monoclinic HPbOI [#12], v_I (q = 0), 32-atom supercell, referenced to the pure elements by optB88-vdW (remark: doubtful: it includes the strain energy of another functional's geometry) → defect formation enthalpy ΔHf 3.27 eV
monoclinic Nb₃CrFe₈ [#8], Au_Fe (site 1 of 4), substitution level 1/24 by HSE06 hybrid DFT (remark: doubtful: the cell isn't fully relaxed) → N(E) within ~0.4 eV of EF 0.529 states/eV per atom, spin polarization around the Fermi energy -11.84 %, M_tot per cell 12.79 μ_B, largest single-site spin moment (m_max) 3.839 μ_B